Task: estimate the r2SCAN+rVV10 result for monoclinic Cs₂YPaSe₄ (#10).
Answer: field gradient Vzz (Y) 1.10 ×10²¹ V/m² and field gradient's asymmetry (Y) 0.25

Task: estimate the r2SCAN result for orthorhombic Mo₂Rh₃Ir₃ (#38).
Answer: mean Bader basin volume (Mo) 12.0 Å³, mean Bader basin volume (Rh) 14.1 Å³ and mean Bader basin volume (Ir) 15.7 Å³

Q: What does r2SCAN give for tetragonal Y₂Sc₂Si₂N (#139)?
A: The log moment slope with log volume is 0.80 and the hydrostatic bulk modulus is 100 GPa.

Task: estimate the HSE06 result for trigonal SrInMoF₆ (#163).
Answer: sizes of the largest moments within atomic spheres (Mo) 1.76 μB

Q: What does r2SCAN give for tetragonal magnesium acetylide (#136)?
A: The gap slope with pressure is -50.4 meV/GPa, the calculated gap slope with log volume is 4.00 eV, the calculated least direct gap slope with log volume is 3.73 eV and the hydrostatic bulk modulus is 79.4 GPa.

Q: What does r2SCAN give for orthorhombic Sc₃Ir (#71)?
A: The mean Bader charge (Sc) is 1.00 e and the mean Bader charge (Ir) is -3.00 e.

Q: What does r2SCAN+U give for triclinic Cr₃Sb(PO₄)₆ (#1)?
A: The net spin moment (with spin-orbit coupling) is 5.00 μB per formula unit.

Task: estimate the r2SCAN result for orthorhombic HfCrP (#62).
Answer: mean Bader charge (Hf) 1.44 e, mean Bader charge (Cr) 0.41 e and mean Bader charge (P) -1.85 e